Relaxed structures from a DFT study of an ordered monolayer of the alcohol C12H26O (R-OH → RO* + ½ H2, R = dodecyl) on bare Pt(111)

They can include metastable forms, forms that only their symmetry keeps from distorting, and reference structures, such as a clean host or a free molecule. Many lattices were held, and may come from another functional. Learned potentials proposed many of the starting structures, and made any amorphous part.

A slab (12 C, 25 H, 1 O and 12 Pt atoms), relaxed in rev-vdW-DF2 with the first 6 atoms held:
50
Lattice="-4.1634 2.4037 0 0 -4.8075 0 0 0 42" pbc="T T F"
Pt 0 -3.205 1
Pt -1.388 -0.801 1
Pt -2.776 1.603 1
Pt -2.776 -1.603 3.266
Pt 0 -1.603 3.266
Pt -1.388 0.801 3.266
Pt -1.368 -2.39 5.536
Pt -4.159 -2.398 5.554
Pt -2.748 -0.009 5.562
Pt -2.755 -3.187 7.802
Pt -4.142 -0.786 7.844
Pt -1.373 -0.784 7.921
H -0.209 -2.712 9.863
O -1.191 -0.852 9.934
H -1.893 -2.746 10.478
C -0.975 -2.111 10.493
H -3.624 1.033 11.817
C -0.389 -1.963 11.892
H -3.56 -1.475 11.925
H -1.097 -1.377 12.507
H -1.029 -3.906 12.597
C -0.1 -3.306 12.557
H -2.761 -0.134 13.909
C -3.69 -0.734 13.964
H -2.688 -2.649 14.076
H -0.231 -2.543 14.577
C -3.392 -2.047 14.682
H -0.156 -0.244 14.75
H -1.889 -1.24 16.013
C -2.815 -1.844 16.083
H -1.807 -3.753 16.213
H -3.52 -1.241 16.685
C -2.511 -3.147 16.816
H -3.438 1.059 16.888
H -1.004 -2.341 18.146
C -1.933 -2.94 18.216
H -0.931 -0.043 18.349
H -2.637 -2.333 18.816
C -1.639 0.562 18.948
H -2.569 -0.036 19.005
H -0.14 -3.469 20.307
C -1.078 -4.054 20.358
H -0.1 -1.166 20.493
H -1.782 -3.445 20.956
H -1.751 -1.148 21.113
C -0.814 -0.563 21.084
H -3.494 -2.226 22.506
C -0.283 -0.379 22.505
H -0.106 -1.347 22.999
H -0.998 0.189 23.124

A slab (12 C, 25 H, 1 O and 12 Pt atoms), relaxed in rev-vdW-DF2 with the first 6 atoms held:
50
Lattice="-4.1634 2.4037 0 0 -4.8075 0 0 0 42" pbc="T T F"
Pt 0 -3.205 1
Pt -1.388 -0.801 1
Pt -2.776 1.603 1
Pt -2.776 -1.603 3.266
Pt 0 -1.603 3.266
Pt -1.388 0.801 3.266
Pt -2.775 0.107 5.523
Pt -0.051 -4.688 5.579
Pt -1.341 -2.285 5.573
Pt -2.775 -2.773 7.758
Pt -0.029 -2.724 7.933
Pt -1.356 -0.313 7.951
O -2.777 -0.511 9.572
H -2.805 1.495 10.239
C -2.858 0.456 10.635
H -0.837 -1.897 10.754
H -1.972 0.292 11.28
C -4.149 0.223 11.401
H -0.076 -3.269 11.58
H -4.136 2.056 12.566
C -0.053 -1.439 12.735
H -2.21 -1.469 12.873
H -3.345 0.69 13.359
C -1.34 -1.749 13.496
H -1.415 -2.846 13.635
H -1.381 0.031 14.73
C -1.443 -1.067 14.858
H -3.6 -1.127 14.999
H -0.568 -1.346 15.476
C -2.724 -1.417 15.61
H -2.789 -2.517 15.724
H -2.761 0.341 16.874
C -2.819 -0.76 16.985
H -0.81 -3.226 17.155
H -1.936 -1.045 17.589
C -4.089 -1.121 17.75
H -4.153 -2.222 17.85
H -4.114 0.62 19.033
C -4.163 -0.481 19.135
H -2.15 -2.966 19.342
H -3.267 -0.767 19.717
C -1.253 -3.259 19.921
H -1.306 0.447 20.021
H -1.279 -1.515 21.192
C -1.308 -2.615 21.306
H -3.466 -2.739 21.579
H -0.396 -2.884 21.869
C -2.541 -3.004 22.116
H -2.57 0.718 22.305
H -2.56 -2.493 23.091

A slab (12 C, 25 H, 1 O and 12 Pt atoms), relaxed in rev-vdW-DF2 with the first 6 atoms held:
50
Lattice="-4.1634 2.4037 0 0 -4.8075 0 0 0 42" pbc="T T F"
Pt 0 -3.205 1
Pt -1.388 -0.801 1
Pt -2.776 1.603 1
Pt -2.776 -1.603 3.266
Pt 0 -1.603 3.266
Pt -1.388 0.801 3.266
Pt -2.78 -0.024 5.534
Pt -1.391 -2.41 5.553
Pt -0.028 -0.019 5.562
Pt -2.782 1.585 7.798
Pt -0.007 -3.224 7.85
Pt -1.393 -0.814 7.919
H -3.678 -0.87 9.811
O -1.573 -0.953 9.932
C -2.778 -0.522 10.473
H -2.876 0.589 10.481
H -2.944 -2.242 11.741
H -0.981 -3.451 11.84
C -2.99 -1.143 11.847
C -0.146 -3.138 12.494
H -2.142 -0.847 12.493
H -0.204 -2.035 12.554
H -0.245 -0.042 13.812
C -0.308 -3.746 13.887
H -2.468 1.136 13.97
H -3.615 -1.039 14.52
C -1.606 -3.366 14.592
H -1.669 -2.264 14.674
H -1.67 -0.282 15.898
C -1.733 0.82 15.982
H -3.891 0.895 16.096
H -0.864 -3.685 16.598
C -3.02 1.197 16.71
H -3.081 -2.508 16.795
H -3.081 -0.529 18.014
C -3.135 0.574 18.1
H -1.128 -1.745 18.234
H -2.259 0.87 18.708
C -0.25 -1.444 18.837
H -0.303 -0.34 18.914
H -0.325 -3.155 20.164
C -0.36 -2.05 20.235
H -2.511 -1.931 20.388
H -3.64 0.645 20.833
C -1.626 -1.632 20.978
H -1.658 -0.528 21.032
H -1.736 -3.318 22.361
C -1.72 -2.216 22.386
H -2.633 -1.88 22.904
H -0.854 -1.913 22.999

A slab (24 C, 50 H, 2 O and 28 Pt atoms), relaxed in rev-vdW-DF2 with the first 14 atoms held:
104
Lattice="-9.7146 -2.4037 0 0 -4.8075 0 0 0 42" pbc="T T F"
Pt -6.939 -5.609 1
Pt -4.163 -5.609 1
Pt -8.327 -3.205 1
Pt -5.551 -3.205 1
Pt -2.776 -3.205 1
Pt 0 -3.205 1
Pt -1.388 -0.801 1
Pt -8.327 -6.41 3.266
Pt -6.939 -4.006 3.266
Pt -4.163 -4.006 3.266
Pt -1.388 -4.006 3.266
Pt -5.551 -1.603 3.266
Pt -2.776 -1.603 3.266
Pt 0 -1.603 3.266
Pt -9.709 -7.182 5.546
Pt -8.324 -4.764 5.549
Pt -4.164 -2.368 5.542
Pt -1.391 -2.376 5.519
Pt -5.535 -4.785 5.555
Pt -2.794 -4.786 5.571
Pt -6.949 -2.379 5.552
Pt -6.933 -5.529 7.816
Pt -5.541 -3.121 7.82
Pt -2.745 -3.113 7.828
Pt -0.012 -3.118 7.819
Pt -1.381 -0.716 7.827
Pt -4.143 -5.506 7.947
Pt -8.321 -3.119 7.909
O -4.293 -5.83 9.914
O -8.401 -2.911 9.886
H -5.111 -3.963 10.414
H -2.779 -3.356 10.446
H -9.231 -4.746 10.466
H -7.446 -4.654 10.538
C -8.379 -4.066 10.704
C -4.415 -4.741 10.809
H -2.308 -4.879 11.247
C -3.089 -4.095 11.218
H -4.899 -5.184 11.708
H -7.261 -1.806 11.827
C -8.471 -3.566 12.145
H -9.431 -3.028 12.257
H -1.719 -1.874 12.445
H -6.36 -3.188 12.453
H -4.046 -2.681 12.544
C -7.319 -2.644 12.545
C -3.224 -3.422 12.584
H -8.517 -4.446 12.813
H -1.099 -3.426 13.023
C -1.961 -2.733 13.098
H -3.539 -4.188 13.323
H -6.307 -5.107 13.675
C -7.465 -2.104 13.967
H -8.438 -6.389 14.063
H -5.367 -1.674 14.266
C -6.34 -5.963 14.376
C -2.12 -2.263 14.548
H -0.808 -0.547 14.47
H -3.039 -1.651 14.629
H -7.513 -2.948 14.682
H -0.006 -2.039 14.973
C -0.941 -1.455 15.089
H -2.29 -3.147 15.196
H -5.32 -3.628 15.515
C -6.47 -5.441 15.806
H -7.443 -4.925 15.925
H -4.367 -5.009 16.064
C -5.339 -4.494 16.205
H -9.602 -6.473 16.434
H -6.499 -6.297 16.509
C -1.103 -1.047 16.554
H -2.062 -5.314 16.678
H -8.714 -3.107 16.937
C -9.676 -2.572 17.067
H -1.186 -1.955 17.183
H -4.287 -2.183 17.353
C -5.434 -3.996 17.647
H -3.324 -3.575 17.848
H -6.402 -3.477 17.796
C -4.288 -3.06 18.03
H -5.45 -4.863 18.336
H -8.636 -5.156 18.369
C -0.109 -4.556 18.53
H -1.078 -4.036 18.665
H -7.724 -6.576 18.886
C -8.692 -6.054 19.016
H -3.196 -5.579 19.169
H -0.161 -0.65 19.171
C -4.332 -2.583 19.482
H -2.219 -2.17 19.611
H -5.293 -2.064 19.671
C -3.171 -1.654 19.835
H -4.323 -3.458 20.159
H -7.59 -3.83 20.314
C -8.835 -5.617 20.475
H -0.078 -2.673 20.602
H -6.719 -5.271 20.878
C -7.679 -4.732 20.942
H -8.905 -6.513 21.12
C -3.172 -1.201 21.294
H -4.105 -5.479 21.547
H -2.332 -5.326 21.506
H -7.81 -4.405 21.986
H -3.086 -2.063 21.976

A slab (24 C, 50 H, 2 O and 28 Pt atoms), relaxed in rev-vdW-DF2 with the first 14 atoms held:
104
Lattice="-9.7146 -2.4037 0 0 -4.8075 0 0 0 42" pbc="T T F"
Pt -6.939 -5.609 1
Pt -4.163 -5.609 1
Pt -8.327 -3.205 1
Pt -5.551 -3.205 1
Pt -2.776 -3.205 1
Pt 0 -3.205 1
Pt -1.388 -0.801 1
Pt -8.327 -6.41 3.266
Pt -6.939 -4.006 3.266
Pt -4.163 -4.006 3.266
Pt -1.388 -4.006 3.266
Pt -5.551 -1.603 3.266
Pt -2.776 -1.603 3.266
Pt 0 -1.603 3.266
Pt -5.543 -4.77 5.51
Pt -6.957 -2.353 5.499
Pt -4.147 -2.357 5.513
Pt -8.297 -4.772 5.59
Pt -0.034 -4.76 5.555
Pt -1.381 -2.347 5.55
Pt -2.792 -4.788 5.659
Pt -5.564 -3.064 7.718
Pt -8.337 -3.026 7.829
Pt -2.783 -3.009 7.85
Pt -0.013 -3.042 7.843
Pt -6.983 -5.435 7.879
Pt -4.158 -5.398 7.917
Pt -1.384 -0.63 7.983
O -5.61 -5.712 9.515
O -1.228 -0.524 9.97
H -9.593 -4.506 10.253
H -6.452 -4.015 10.421
H -4.084 -3.56 10.586
H -1.583 -2.474 10.647
C -5.791 -4.867 10.674
C -0.815 -1.67 10.691
H -3.727 -5.167 11.242
C -4.48 -4.358 11.247
H -6.32 -5.507 11.41
H -9.216 -6.622 11.639
H -8.164 -3.172 12.073
C -0.571 -1.229 12.13
C -9.116 -2.668 12.335
H -1.499 -0.751 12.493
H -3.378 -2.124 12.568
C -4.698 -3.824 12.667
H -5.601 -3.181 12.682
H -0.428 -2.135 12.747
H -2.583 -3.61 13.09
C -3.514 -3.02 13.202
H -4.916 -4.671 13.347
H -7.936 -5.164 13.446
C -9.071 -6.984 13.783
H -0.317 -4.077 14.016
H -6.954 -1.737 13.955
C -7.923 -6.036 14.128
H -9.031 -3.05 14.463
H -2.5 -0.79 14.532
C -3.681 -2.595 14.662
H -4.646 -2.063 14.781
H -1.579 -2.217 15.013
C -2.548 -1.699 15.161
H -6.845 -3.736 15.324
H -3.755 -3.496 15.302
C -7.996 -5.555 15.58
H -8.968 -5.047 15.743
H -5.89 -5.126 15.847
C -6.864 -4.617 15.995
H -8.007 -6.435 16.253
H -1.51 -4.278 16.423
C -2.675 -1.283 16.625
H -3.646 -5.58 16.78
H -0.571 -0.877 16.928
C -1.541 -5.17 17.079
H -5.822 -2.334 17.224
H -2.703 -2.184 17.268
C -6.975 -4.153 17.448
H -7.946 -3.638 17.594
H -4.87 -3.736 17.714
C -5.839 -3.226 17.88
H -7.003 -5.037 18.114
H -0.482 -2.914 18.307
C -1.653 -4.723 18.536
H -2.622 -4.208 18.688
H -9.262 -6.723 18.826
C -0.515 -3.8 18.972
H -4.778 -5.772 19.106
H -1.68 -0.804 19.196
C -5.927 -2.781 19.341
H -6.892 -2.265 19.513
H -3.818 -2.373 19.558
C -4.778 -1.86 19.755
H -5.939 -3.671 19.998
H -9.094 -3.961 20.207
C -0.625 -3.338 20.426
H -1.58 -2.797 20.564
H -8.216 -5.394 20.782
C -9.173 -4.851 20.854
H -0.679 -4.224 21.085
C -4.834 -1.435 21.221
H -5.771 -5.707 21.447
H -3.997 -5.575 21.481
H -9.283 -4.503 21.893
H -4.786 -2.311 21.889

A slab (24 C, 50 H, 2 O and 28 Pt atoms), relaxed in rev-vdW-DF2 with the first 14 atoms held:
104
Lattice="-9.7146 -2.4037 0 0 -4.8075 0 0 0 42" pbc="T T F"
Pt -6.939 -5.609 1
Pt -4.163 -5.609 1
Pt -8.327 -3.205 1
Pt -5.551 -3.205 1
Pt -2.776 -3.205 1
Pt 0 -3.205 1
Pt -1.388 -0.801 1
Pt -8.327 -6.41 3.266
Pt -6.939 -4.006 3.266
Pt -4.163 -4.006 3.266
Pt -1.388 -4.006 3.266
Pt -5.551 -1.603 3.266
Pt -2.776 -1.603 3.266
Pt 0 -1.603 3.266
Pt -9.71 -7.066 5.507
Pt -5.571 -4.661 5.53
Pt -6.948 -2.259 5.504
Pt -1.37 -2.257 5.531
Pt -2.83 -4.647 5.585
Pt -4.111 -2.242 5.584
Pt -8.33 -4.688 5.712
Pt -1.362 -5.13 7.762
Pt -5.581 -2.716 7.758
Pt -4.148 -5.065 7.938
Pt -8.33 -2.696 7.894
Pt -2.791 -2.671 7.933
Pt -9.697 -5.103 7.975
Pt -6.959 -5.112 7.964
O -5.601 -5.22 9.607
O -1.331 -2.86 9.612
H -5.758 -3.151 10.015
H -1.508 -0.824 10.138
C -5.712 -4.137 10.546
C -1.314 -1.821 10.604
H -8.923 -3.805 10.736
H -3.626 -3.871 10.975
H -6.679 -4.273 11.066
H -8.859 -6.167 11.262
H -2.162 -2.05 11.275
C -0.016 -1.783 11.392
C -4.553 -4.141 11.521
H -4.051 -1.421 11.521
C -9.325 -5.519 12.028
H -0.162 -1.027 12.184
C -4.352 -5.464 12.254
H -4.747 -3.336 12.252
H -0.519 -3.648 12.37
H -5.316 -5.808 12.677
H -7.521 -4.701 12.915
H -2.397 -4.867 12.951
H -7.305 -2.391 13.055
C -8.38 -5.328 13.218
H -2.484 -2.524 13.329
C -3.313 -5.332 13.368
C -7.855 -6.624 13.828
H -8.904 -4.748 14.002
H -3.688 -4.617 14.126
H -8.708 -2.456 14.128
C -2.93 -1.828 14.062
H -3.841 -2.331 14.44
H -6.096 -5.754 14.747
H -1.074 -1.046 14.848
H -5.873 -3.458 14.894
C -6.949 -6.395 15.039
H -0.966 -3.538 15.099
C -1.95 -1.617 15.216
C -6.419 -2.876 15.663
H -7.505 -5.821 15.805
C -1.468 -2.912 15.862
H -7.272 -3.514 15.968
H -2.421 -0.977 15.986
H -2.341 -3.498 16.206
H -4.651 -2.009 16.561
H -9.367 -4.482 16.693
H -4.446 -4.516 16.729
H -9.205 -6.982 16.926
C -5.507 -2.639 16.867
C -0.517 -2.68 17.036
C -4.987 -3.928 17.497
H -6.054 -2.053 17.629
C -0.013 -3.966 17.685
H -5.845 -4.557 17.802
H -1.026 -2.061 17.8
H -0.879 -4.571 18.014
H -3.215 -3.073 18.403
H -7.933 -5.518 18.545
H -3 -0.762 18.54
C -4.073 -3.705 18.702
H -7.765 -3.212 18.756
C -8.797 -6.129 18.873
C -3.553 -5.002 19.313
H -4.619 -3.132 19.475
C -8.289 -2.607 19.519
H -4.411 -5.638 19.594
H -9.322 -5.52 19.635
H -9.154 -3.214 19.843
H -1.784 -4.161 20.278
H -6.492 -1.75 20.411
C -2.658 -4.783 20.532
C -7.362 -2.361 20.708
H -2.286 -0.93 20.938
H -6.982 -3.305 21.129
H -3.209 -4.269 21.337
H -7.885 -6.628 21.513

A slab (12 C, 25 H, 1 O and 16 Pt atoms), relaxed in rev-vdW-DF2 with the first 8 atoms held:
54
Lattice="-5.5512 0 0 0 -4.8075 0 0 0 42" pbc="T T F"
Pt -2.776 -3.205 1
Pt 0 -3.205 1
Pt -4.163 -0.801 1
Pt -1.388 -0.801 1
Pt -4.163 -4.006 3.266
Pt -1.388 -4.006 3.266
Pt -2.776 -1.603 3.266
Pt 0 -1.603 3.266
Pt -4.182 -2.443 5.545
Pt -2.787 -0.041 5.524
Pt -1.383 -2.45 5.575
Pt -0.015 -0.022 5.561
Pt -2.828 -3.268 7.831
Pt -4.205 -0.868 7.82
Pt -1.46 -0.876 7.839
Pt -0.057 -3.279 7.964
O -5.324 -3.167 9.945
H -1.563 -0.626 10.12
H -4.69 -0.342 10.238
C -5.325 -4.355 10.712
C -1.161 -0.098 11.027
H -1.845 -4.055 11.212
H -4.818 -4.073 11.66
H -3.03 -2.066 11.777
H -0.513 -1.929 11.964
C -1.153 -1.063 12.209
C -2.544 -1.54 12.625
H -3.182 -0.66 12.84
H -0.676 -0.56 13.076
H -4.44 -3.378 13.556
H -1.908 -3.351 13.634
C -2.507 -2.446 13.857
C -3.888 -2.861 14.365
H -4.482 -1.956 14.6
H -1.965 -1.924 14.672
H -0.19 -4.742 15.271
H -3.223 -4.664 15.363
C -3.834 -3.769 15.594
C -5.213 -4.209 16.087
H -0.277 -3.315 16.307
H -3.301 -3.245 16.412
H -1.501 -1.297 16.998
H -4.535 -1.189 17.103
C -5.157 -0.3 17.322
C -0.983 -0.75 17.811
H -1.609 -4.669 18.021
H -4.636 -4.572 18.141
H -2.848 -2.63 18.761
H -0.308 -2.526 18.844
C -0.927 -1.635 19.058
C -2.309 -2.07 19.545
H -2.93 -1.198 19.808
H -0.404 -1.089 19.865
H -2.243 -2.718 20.433

A slab (12 C, 25 H, 1 O and 16 Pt atoms), relaxed in rev-vdW-DF2 with the first 8 atoms held:
54
Lattice="-5.5512 0 0 0 -4.8075 0 0 0 42" pbc="T T F"
Pt -2.776 -3.205 1
Pt 0 -3.205 1
Pt -4.163 -0.801 1
Pt -1.388 -0.801 1
Pt -4.163 -4.006 3.266
Pt -1.388 -4.006 3.266
Pt -2.776 -1.603 3.266
Pt 0 -1.603 3.266
Pt -2.759 -4.707 5.51
Pt -0.009 -4.706 5.514
Pt -4.16 -2.311 5.526
Pt -1.388 -2.327 5.726
Pt -4.149 -0.423 7.746
Pt -1.378 -0.376 7.893
Pt -5.55 -2.787 7.965
Pt -2.759 -2.795 7.98
O -4.189 -2.947 9.631
H -3.772 -0.95 10.167
H -0.651 -1.193 10.327
C -4.191 -1.885 10.606
C -0.032 -1.61 11.151
H -3.502 -2.218 11.409
H -0.509 -2.56 11.455
H -1.901 -4.482 11.918
H -4.954 -4.542 12.023
C -5.547 -0.622 12.317
C -1.391 -0.178 12.764
H -2.004 -1.071 12.999
H -5.014 -1.078 13.174
H -3.259 -3.08 13.613
H -0.737 -3.175 13.759
C -1.362 -4.061 13.982
C -2.746 -3.606 14.444
H -3.371 -4.492 14.668
H -0.853 -4.581 14.818
H -4.592 -1.7 15.33
H -2.072 -1.808 15.449
C -2.699 -2.695 15.671
C -4.077 -2.237 16.151
H -4.704 -3.124 16.369
H -2.183 -3.225 16.496
H -0.344 -0.309 17.05
H -3.384 -0.458 17.173
C -4.02 -1.338 17.386
C -5.395 -0.871 17.864
H -0.486 -1.752 18.058
H -3.514 -1.881 18.209
H -1.684 -3.764 18.805
H -4.701 -3.925 18.924
C -5.341 -4.806 19.119
C -1.172 -4.349 19.588
H -1.815 -0.405 19.826
H -4.842 -0.562 19.929
H -1.109 -3.718 20.489

A slab (12 C, 25 H, 1 O and 16 Pt atoms), relaxed in rev-vdW-DF2 with the first 8 atoms held:
54
Lattice="2.7756 4.8075 0 -2.7756 4.8075 0 0 0 42" pbc="T T F"
Pt 0 1.603 1
Pt -1.388 4.006 1
Pt 1.388 4.006 1
Pt 0 6.41 1
Pt 0 3.205 3.266
Pt -1.388 5.609 3.266
Pt 1.388 5.609 3.266
Pt 0 8.012 3.266
Pt -1.345 2.373 5.541
Pt 0.044 4.778 5.536
Pt -2.733 4.788 5.561
Pt -1.366 7.174 5.575
Pt -1.27 3.936 7.841
Pt 1.493 3.939 7.84
Pt 0.116 6.351 7.825
Pt 0.123 1.524 7.964
O -0.136 1.362 9.944
H -1.501 4.632 10.205
H -0.143 6.716 10.23
C -1.906 5.546 10.72
C -0.776 6.488 11.121
H -1.232 7.448 11.432
H -2.431 5.177 11.627
H 0.662 5.049 11.867
H -1.035 2.505 11.985
C 0.101 5.928 12.24
C 1.076 6.966 12.799
H -0.545 5.557 13.061
H 0.502 7.855 13.132
H -0.315 0.728 13.662
H 0.79 3.006 13.709
C -0.869 1.638 13.972
C 0.121 2.665 14.523
H 1.229 6.115 14.784
H -0.433 3.566 14.855
H -1.258 6.04 15.351
H -0.151 8.307 15.439
C 0.962 2.132 15.684
C -0.826 7.963 16.247
H 0.291 1.786 16.494
H 1.393 4.056 16.578
H 0.561 6.525 17.077
H -1.105 3.986 17.176
C 0.007 7.425 17.411
C -1.782 3.637 17.98
H -0.669 7.08 18.217
H -2.336 4.535 18.318
H -0.394 2.199 18.804
H 0.726 4.478 18.928
C -0.949 3.094 19.143
C 0.03 4.125 19.706
H 1.148 7.553 19.944
H -0.506 5.008 20.092
H 0.63 3.709 20.531
